| Formula | Symmetry | System | Method | Remark | Result |
|---|---|---|---|---|---|
| γ-zirconium monohydride | - | - | LDA | - | softest optical mode frequency at q = 0 (negative if unstable) 143.2 cm-1 |
| TaCo<sub>3</sub>B<sub>2</sub> | P6/mmm, No. 191 | - | HSE12s | - | softest optical mode frequency at q = 0 (negative if unstable) 100.1 cm-1 |
| Ru<sub>2</sub>Mo<sub>2</sub>Si<sub>3</sub>Ge | P4mm, No. 99 | - | PET-OMat-S (machine-learned potential) | - | softest optical mode frequency at q = 0 (negative if unstable) 58.10 cm-1 |
| Al<sub>8</sub>Pb | I4/mmm, No. 139 | - | PET-MAD-S 1.6 (machine-learned potential) | - | softest optical mode frequency at q = 0 (negative if unstable) 52.74 cm-1 |
| C<sub>6</sub>H<sub>8</sub>N<sub>2</sub> | P2<sub>1</sub>/c, No. 14 | 6 GPa | rVV10 | - | softest optical mode frequency at q = 0 (negative if unstable) 102.5 cm-1 |
| MnNiZn<sub>6</sub> | Fm-3m, No. 225 | - | MACE-MPA-0 (machine-learned potential) | not the ground state | softest optical mode frequency at q = 0 (negative if unstable) 95.35 cm-1 |
| Cd<sub>3</sub>Zn<sub>4</sub>SSe<sub>6</sub> | Cm, No. 8 | - | PET-OMat-S (machine-learned potential) | - | softest optical mode frequency at q = 0 (negative if unstable) 38.98 cm-1 |
| Ca2IrBiO6 | R-3 | - | MACE-MPA-0 (machine-learned potential) | - | softest optical mode frequency at q = 0 (negative if unstable) 113.2 cm-1 |
| Ta4AlSn | I422 | - | PET-OMAD-S (machine-learned potential) | - | softest optical mode frequency at q = 0 (negative if unstable) 72.23 cm-1 |
| Ni2CuIn | P4/mmm | - | PET-OMat-S (machine-learned potential) | - | softest optical mode frequency at q = 0 (negative if unstable) 113.8 cm-1 |
| C16H15 | P-1 | at 0.5 GPa | rVV10 | - | softest optical mode frequency at q = 0 (negative if unstable) 57.16 cm-1 |
| Al<sub>2</sub>TaC<sub>2</sub> | Immm, No. 71 | - | HSE06 | - | softest optical mode frequency at q = 0 (negative if unstable) 143.8 cm-1 |
| Nb2V3Mo2 | R-3m | - | MACE-MPA-0 (machine-learned potential) | - | softest optical mode frequency at q = 0 (negative if unstable) 152.2 cm-1 |
| C<sub>2</sub>H<sub>5</sub>N<sub>7</sub>O<sub>4</sub> | P2<sub>1</sub>/c, No. 14 | 1.5 GPa | HSE06+D3(BJ) | - | softest optical mode frequency at q = 0 (negative if unstable) 46.75 cm-1 |
| Ni<sub>5</sub>Al<sub>6</sub> | Immm, No. 71 | - | PET-OMat-S (machine-learned potential) | - | softest optical mode frequency at q = 0 (negative if unstable) 135.1 cm-1 |
| MgCd<sub>3</sub>S<sub>3</sub>Te | P3m1, No. 156 | - | PET-OMat-S (machine-learned potential) | - | softest optical mode frequency at q = 0 (negative if unstable) 17.09 cm-1 |
| VRuMn<sub>2</sub> | P4/mmm, No. 123 | - | PBEsol | not the ground state | softest optical mode frequency at q = 0 (negative if unstable) 150.7 cm-1 |
| CaZn<sub>5</sub>O<sub>6</sub> | P3m1, No. 156 | - | MACE-MPA-0 (machine-learned potential) | - | softest optical mode frequency at q = 0 (negative if unstable) 29.54 cm-1 |
| Ca2Pd3Ga | R-3m | - | SevenNet-l3i5 (machine-learned potential) | - | softest optical mode frequency at q = 0 (negative if unstable) 58.78 cm-1 |
| YMgAsO | P4/nmm, No. 129 | - | MACE-MPA-0 (machine-learned potential) | - | softest optical mode frequency at q = 0 (negative if unstable) 39.29 cm-1 |
| Co<sub>2</sub>Cu<sub>4</sub>Al | C2/m, No. 12 | - | PET-OMat-S (machine-learned potential) | - | softest optical mode frequency at q = 0 (negative if unstable) 116.7 cm-1 |
| YGaN<sub>2</sub> | P-3m1, No. 164 | - | PBEsol | - | softest optical mode frequency at q = 0 (negative if unstable) -223.2 cm-1; energy at which optical absorption first reaches 10 per micrometre 1.639 eV; optical reflectance for 589 nm light 31.74 %; index of refraction at 589 nm 3.423; extinction coefficient at 589 nm 0.704; index of refraction at 193 nm 2.253 |
| MoRh<sub>2</sub>Al<sub>3</sub> | P4/mmm, No. 123 | - | PET-OMat-S (machine-learned potential) | - | softest optical mode frequency at q = 0 (negative if unstable) 110.2 cm-1 |
| coronene (C<sub>24</sub>H<sub>12</sub>) | - | 3 GPa | r²SCAN+D3(BJ) | - | softest optical mode frequency at q = 0 (negative if unstable) 55.57 cm-1 |
| Mn<sub>2</sub>HgGa | P4/mmm, No. 123 | - | PET-OMat-S (machine-learned potential) | - | softest optical mode frequency at q = 0 (negative if unstable) 93.36 cm-1 |
| Cd2Pb | Fm-3m | - | PBEsol | - | softest optical mode frequency at q = 0 (negative if unstable) 77.53 cm-1 |
| Fe5RhPt2 | P3m1 | - | MACE-MPA-0 (machine-learned potential) | - | softest optical mode frequency at q = 0 (negative if unstable) 26.71 cm-1 |
| Nb<sub>8</sub>CuNi<sub>3</sub>Pt<sub>12</sub> | R-3m, No. 166 | - | PET-OMat-S (machine-learned potential) | - | softest optical mode frequency at q = 0 (negative if unstable) -61.36 cm-1 |
| Pb<sub>4</sub>SSe<sub>2</sub>Te | P4mm, No. 99 | - | PBEsol | - | softest optical mode frequency at q = 0 (negative if unstable) -44.48 cm-1 |
| ZrScAg<sub>8</sub> | C2/m, No. 12 | - | PET-MAD-S 1.6 (machine-learned potential) | - | softest optical mode frequency at q = 0 (negative if unstable) 62.13 cm-1 |
| LiScTaCoCu<sub>2</sub>Al<sub>3</sub> | Pm, No. 6 | - | PET-OMat-S (machine-learned potential) | - | softest optical mode frequency at q = 0 (negative if unstable) 109.1 cm-1 |
| CoNb2O6 | P42/mnm | - | PBEsol | - | softest optical mode frequency at q = 0 (negative if unstable) -62.83 cm-1 |